First-principles data

## ZnZr<sub>8</sub>N<sub>4</sub> (space group P-1, No. 2), neutral Vac<sub>N</sub>, 26-atom cell
BLYP results
density of states within about 0.4 eV of the Fermi energy: 0.712 states/eV per atom

## Al<sub>4</sub>Ga<sub>2</sub>PdLa (space group P4/mmm, No. 123)
DFT (r2SCAN) results
density of states within about 0.4 eV of the Fermi energy: 0.221 states/eV per atom

## AlScGe (space group I4/mmm, No. 139)
BEEF-vdW results
density of states within about 0.4 eV of the Fermi energy: 0.405 states/eV per atom

## Ga<sub>2</sub>AlV<sub>2</sub> (space group P1, No. 1)
DFT (r2SCAN) results
density of states within about 0.4 eV of the Fermi energy: 0.425 states/eV per atom